Simulation summary

## gas-phase dissociation TiCp(OMe)2 → Ti(OMe)2 + Cp
ωB97M-V//ωB97X-D3(BJ) results
remark: not checked against measurements
bond dissociation energy at 0 K: 4.02 eV

## a (110) superlattice of perovskite SrTiO3 and SrHfO3, 1 and 1 cation planes in turn, stress-free, space group P21, pseudocubic axes a ≤ b
DFT-LDA results
remark: not checked against measurements; omits the quantum motion that keeps real SrTiO3 non-polar
mean polar displacement of Ti along a: 0.000 Å
mean polar displacement of Ti along b: 0.000 Å
mean polar displacement of Ti along c: 0.173 Å

## OH⁻ attack on Si(OH)3-H in water leading to Si–H cleavage, 3 additional explicit H₂O, etchant at 1 mol L⁻¹, associative reaction path
DLPNO-CCSD(T)/CBS//B3LYP-D4 plus ωB97M-V/SMD solvation results
remark: this method missed its lab check
Gibbs energy of the reactant complex relative to the separated reactants (25 °C): -7.4 kJ/mol
Gibbs energy of the first transition state relative to the separated reactants (Si-O forms, 25 °C): 42.0 kJ/mol
Gibbs energy of the first intermediate relative to the separated reactants (adduct, 25 °C): 10.5 kJ/mol
Gibbs energy of the second transition state relative to the separated reactants (Si-H breaks, 25 °C): 49.2 kJ/mol
Gibbs energy of the second intermediate relative to the separated reactants (with the bond broken and a new group on the center, 25 °C): 12.8 kJ/mol
Gibbs energy of the third transition state relative to the separated reactants (H transfer, 25 °C): 14.1 kJ/mol

## β-Si3N4, interstitial Au (Au(i)), charge +1, atom: Au with 9 N at 2.37 to 2.86 Å and 3 Si at 2.74 Å, part of the defect
r2SCAN meta-GGA results
Bader charge of Au (ground state): 0.30 e